DFT results

Calculations on V_O near the Al2O3/GaAs(001) interface (As-terminated GaAs) (2.2 Å into the amorphous Al2O3 from interface 1, the upper As-terminated (001) face of GaAs against Al2O3, at a site bonded to 4 Al, Fermi level at the VBM of GaAs, against O2 molecules) with HISS (remark: one site in one model; includes a wider rearrangement of the stack; not checked against measurements) yield a formation energy (charge +1) of 5.90 eV. Calculations on V_O near the HfO2/GaN(0001) interface (interface 2, GaN (000-1) (N face)/amorphous HfO2, d = 1.9 Å into the HfO2, site bonded to 2 Hf atoms, Fermi level at the VBM of GaN, against O2 molecules) with HISS (remark: one site in one model; a nearby site is lower; a lower state of another sort isn't counted; includes a wider rearrangement of the stack; not converged with the cell's size; a lower structure may be missing; not checked against measurements) yield a formation energy (charge +2) of -1.96 eV.